{"formula": "cubic ReO3", "sg": "Pm-3m", "xc": "rSCAN", "remark": "doubtful", "DOS near E_F (about ±0.4 eV) [states/eV per atom]": 0.225}
{"formula": "Ru2CoSn", "sg": "Fm-3m", "case": "neutral Sn on the Co site, calculated in a cell of 32 atoms", "xc": "DFT-PBEsol", "DOS near E_F (about ±0.4 eV) [states/eV per atom]": 1.199, "spin polarization near E_F [%]": -24.21, "cell spin magnetic moment [μ_B]": 19.16, "highest spin magnetic moment among all atomic sites [μ_B]": 1.860}
{"formula": "WMo2VS8", "sg": "Pmm2", "xc": "DFT (LDA)", "DOS near E_F (about ±0.4 eV) [states/eV per atom]": 0.237}
{"formula": "W4GeSi7", "sg": "Amm2", "case": "neutral Ge on the W site (next to 10 Si), calculated in a cell of 24 atoms", "xc": "DFT-r2SCAN", "DOS near E_F (about ±0.4 eV) [states/eV per atom]": 0.271}
{"formula": "InAlAsSb", "sg": "R3m", "xc": "PW91", "DOS near E_F (about ±0.4 eV) [states/eV per atom]": 0.438}
{"formula": "Ga4N2PAs", "sg": "P3m1", "case": "neutral missing Ga atom (next to 3 As and 1 P), calculated in a cell of 32 atoms", "xc": "DFT-PBE", "DOS near E_F (about ±0.4 eV) [states/eV per atom]": 0.139}
{"formula": "Pt4SiGe3", "sg": "I4mm", "xc": "DFT-r2SCAN", "DOS near E_F (about ±0.4 eV) [states/eV per atom]": 0.184}
{"formula": "NbW2MoSe8", "sg": "P-6m2", "case": "neutral Nb on the W site, calculated in a cell of 36 atoms", "xc": "rev-vdW-DF2", "DOS near E_F (about ±0.4 eV) [states/eV per atom]": 0.351}
{"formula": "Ti3CoNi4Si4", "sg": "Pm", "case": "neutral missing Ni atom (site 4 of 4), calculated in a cell of 24 atoms", "xc": "DFT (LDA)", "DOS near E_F (about ±0.4 eV) [states/eV per atom]": 0.782}
{"formula": "SnSeTe", "case": "I on the Se site in a sheet, doped with 14.3% iodine", "xc": "DFT-PBEsol", "DOS near E_F (about ±0.4 eV) [states/eV per atom]": 0.317}
{"formula": "LiPtF6", "sg": "R-3", "case": "Sb on the Pt site, substitution level 1/4", "xc": "revTPSS", "remark": "doubtful", "DOS near E_F (about ±0.4 eV) [states/eV per atom]": 0.471}
{"formula": "WMo3N4", "sg": "P-3m1", "xc": "RPBE", "DOS near E_F (about ±0.4 eV) [states/eV per atom]": 0.394}